Simulation summary

1. GaAl4P4Sb (C2): DFT (PBEsol) average electron effective mass 0.35 m_0
2. Sc2Cu2In intermetallic (P4/mbm): AM05 calculated band gap Eg 0.0 eV
3. Bi5SbTe8S (Cm): rev-vdW-DF2 average electron effective mass 0.13 m_0
4. ScTi2Al4 (I4/mmm), neutral H interstitial, 28-atom cell: DFT (PBEsol) DOS within ~0.4 eV of EF 0.821 states/eV per atom
5. molybdenum niobium arsenide (MoNbAs3) (C2/m), neutral missing As atom (next to 3 Mo and 1 Nb), vs. pure elements, 30 atoms/cell: hybrid DFT (HSE06) (remark: doubtful: it includes the strain energy of another functional's geometry) formation enthalpy 3.1 eV
6. CaLa4Zn5 intermetallic (P4/mmm): DFT (PBEsol) (remark: without LO-TO splitting) ω_max(Γ) 171 1/cm
7. La2GaAl7 (P-4m2), neutral Al vacancy (site 2 of 5), 30-atom cell: MS1 DOS within ~0.4 eV of EF 0.438 states/eV per atom
8. AlPSiS (P3m1), sheet, 1-layer: DFT-LDA average electron effective mass 0.87 m_0
9. titanium ruthenium germanide (TiRu2Ge), (110) film, t ≈ 8 Å, outermost Ge atoms replaced with Pb: hybrid DFT (HSE06) DOS within ~0.2 eV of EF 0.361 states/eV per atom
10. FeBi2SnO6 (P21/c), (010) surface, 12.0 Å film: SevenNet-0 (machine-learned potential) surface formation energy 0.6 J/m^2
11. natrochalcite-type NaH3Co2Mo2O10, Ga at the Co position, 1 in every 4 substituted: WC (remark: doubtful: it includes the strain energy of another functional's geometry) substitution energy E_sub -2.2 eV
12. RuFeIr4 intermetallic (Pmmm), (110) surface plane, 8.7 Å thick layer: DFT (r2SCAN) electron work function 5.4 eV